Calculated properties

Within r2SCAN+U, MgFeSi2O6 (space group C2/c, #15) is found to have a single-crystal elastic constant C46 of -2.1 GPa. C11H9NO2 (space group P-1) was studied in r2SCAN+rVV10, where its single-crystal elastic constant C44 equals 4.1 GPa, its single-crystal elastic constant C55 equals 8.7 GPa, its single-crystal elastic constant C66 equals 9.8 GPa, its single-crystal elastic constant C14 equals -1.2 GPa, its single-crystal elastic constant C15 equals 1.5 GPa and its single-crystal elastic constant C16 equals 5.5 GPa. Within DFT-r2SCAN, ScVNi2Sn2 (space group Pmn21) is found to have a single-crystal elastic constant C11 of 216 GPa, a single-crystal elastic constant C12 of 87.1 GPa, a single-crystal elastic constant C13 of 74.5 GPa, a single-crystal elastic constant C22 of 209 GPa, a single-crystal elastic constant C23 of 74.6 GPa and a single-crystal elastic constant C33 of 225 GPa. Within DFT-r2SCAN, barium indium niobate (space group P4/mmm, #123) is found to have a single-crystal elastic constant C11 of 296 GPa, a single-crystal elastic constant C12 of 95.9 GPa, a single-crystal elastic constant C13 of 84.2 GPa, a single-crystal elastic constant C33 of 234 GPa, a single-crystal elastic constant C44 of 79.4 GPa and a single-crystal elastic constant C66 of 91.7 GPa. Within r2SCAN+U, Sr8V6O19 (space group C2, #5) is found to have a single-crystal elastic constant C46 of -2.3 GPa. Sc3As2 (space group Pnma, #62) was studied in DFT-r2SCAN, where its single-crystal elastic constant C11 equals 181 GPa, its single-crystal elastic constant C12 equals 49.9 GPa, its single-crystal elastic constant C13 equals 63.1 GPa, its single-crystal elastic constant C22 equals 164 GPa, its single-crystal elastic constant C23 equals 57.6 GPa and its single-crystal elastic constant C33 equals 138 GPa. Within r2SCAN+rVV10, BaSrNi (space group P2_1/m, #11) is found to have a single-crystal elastic constant C11 of 22.7 GPa, a single-crystal elastic constant C12 of 7.5 GPa, a single-crystal elastic constant C13 of 6.5 GPa, a single-crystal elastic constant C22 of 45.5 GPa, a single-crystal elastic constant C23 of 4.7 GPa and a single-crystal elastic constant C33 of 29.8 GPa. Rh2Al5 (space group P63/mmc) was studied in DFT-r2SCAN, where its single-crystal elastic constant C11 equals 245 GPa, its single-crystal elastic constant C12 equals 92.9 GPa, its single-crystal elastic constant C13 equals 78.8 GPa, its single-crystal elastic constant C33 equals 287 GPa and its single-crystal elastic constant C44 equals 88.1 GPa.